formula & system & functional & remark & result \\
\hline
Cu atom occupying an Mo site in amorphous Mo2C & sample mean, one value per site & r2SCAN & not checked against measurements; a learned potential made the glass; sites were chosen for an easy hop of the host's atom & attractive interaction energy with a neighbouring Mo vacancy (negative if repulsive) 0.23 eV \\
Si atom occupying an Mo site in amorphous MoN & sample mean, one value per site & RPBE on r2SCAN geometries & not checked against measurements; a learned potential made the glass; some hops don't start from their lowest state; only 1 site gave a value; sites were chosen for an easy hop of the host's atom & attractive interaction energy with a neighbouring Mo vacancy (negative if repulsive) 0.57 eV; ΔQ relative to Mo self-diffusion (ΔE_m − E_b, vacancy mechanism, E_b > 0 for attraction) -1.32 eV \\